First-principles data

r2SCAN gives nickel digermanide (NiGe$_{2}$) (Cmce) a computed bandgap of 0.00 eV.
HSE06 gives PbHo2O2 (Cmcm) (remark: 4f levels left out) a computed bandgap of 0.00 eV.
DD-r2SCANH with spin-orbit coupling gives double perovskite K$_{2}$LiInF$_{6}$ a computed bandgap of 11.54 eV.
HSE06 gives strontium ferrate(VI) (SrFeO$_{4}$) (I4$_{1}$/a) a computed bandgap of 3.08 eV.